First-principles data

## VSi2O6 [C2/c], (001) surface, 7.5 Å film
HSE12s results
largest spin moment on one atom: 1.657 μB

## Ti2FeLiO6 [#146]
r2SCAN meta-GGA results
remark: not the ground state
largest spin moment on one atom: 4.017 μB

## Rb2PdI6 [I4/m], neutral I-on-Pd antisite, 36-atom cell
HSE06 hybrid DFT results
largest spin moment on one atom: 0.213 μB

## GdKTe2 [#166], neutral interstitial hydrogen atom (H_i), 28 atoms per supercell
r2SCAN meta-GGA results
largest spin moment on one atom: 6.867 μB